| formula | symmetry | theory | result |
|---|---|---|---|
| ScAgS2 | R-3m | r2SCAN+rVV10 | net spin moment 0.0 μ_B/atom |
| Rh3YB2 | P6/mmm | DFT-PBEsol | crystal density 9.02 g/cm^3; Fermi-level density of states 0.36 per eV per atom |
| MoWSe4 | Pmma | DFT (r2SCAN) | mean atomic volume 22 Å^3/atom |
| Ir2P | Fm-3m | DFT (r2SCAN) | intrinsic resistivity at 300 K 4 uOhm cm |